First-principles data

With r2SCAN, Reuss's bound at 300 K, we obtain for Ti3Co2Cd [Fd-3m, #227] a Reuss bulk modulus KR at 300 K (r2SCAN) of 131.6 GPa.

With r2SCAN, Reuss's bound at 300 K, we obtain for spinel MgRh2O4 a Reuss bulk modulus KR at 300 K (r2SCAN) of 182.1 GPa.